Computed values

compound, space group, theory, optical transition energy (median) [eV]
LaAgSeSO8, #156, ωB97X, 17.81